Compound, System, Theory, Remark, Desorption energy [eV]
H-covered 4H-SiC(000-1), "reaction H* → H(g) (desorption of a radical) at a surface C atom, 0.98 nm² cell", rev-vdW-DF2//r2SCAN+rVV10, not checked against measurements, 4.52